Computed values

crystal, symmetry, system, theory, remark, Fermi contact term for ⁶⁹Ga [MHz], dipolar hyperfine coupling T(⁶⁹Ga) (A∥ = A_iso + 2T) [MHz]
wurtzite GaN, "P6₃mc, No. 186", "Nᵢ–Fe_{Ga}, charge +1, spin 5/2, about C1 symmetry, nucleus: Ga with 4 N at 1.93 to 1.96 Å, 3.17 Å from the atom with the most spin", DFT-HSE06, a state with opposed spins is lower; not HSE06's ground state; the isotropic part lacks core polarization, 6.21, 0.96
beta-gallium sesquioxide, "C2/m, monoclinic", "substitutional Tc impurity at the Ga site, charge +2, spin 1, on the Ga site with 6 O at a mean 2.00 Å, about C1 symmetry, nucleus: Ga with 4 O at 1.81 to 1.93 Å, 3.4 Å from the atom with the most spin", r²SCAN on HSE06 geometries, the isotropic part lacks core polarization; in a test radical the isotropic part was over 25% off the all-electron value, 32.0, 2.33
zinc blende GaAs, -, "V_{Ga}–S_{As}, charge 0, spin 1, about Cs symmetry, nucleus: Ga with 4 As at 2.46 to 2.48 Å, 4.5 Å from the atom with the most spin, mean of 2 alike", DD-PBE0 on HSE06 geometries, the ground state is unsure; the isotropic part lacks core polarization, 15.7, 4.73